Calculated properties

- cubic Al₄AsP₃ [Pm-3m, No. 221]: rSCAN formation energy referenced to the Fm-3m phases of AlAs and AlP 14.39 meV per atom
- cubic Al₄As₃P [Pm-3m, No. 221]: rSCAN formation energy referenced to the Fm-3m phases of AlAs and AlP 13.69 meV per atom
- Al2AsP [P4/mmm]: PBEsol (remark: doubtful: the cell and its end members may not have kept one structure) formation energy referenced to the Fm-3m phases of AlAs and AlP 19.22 meV per atom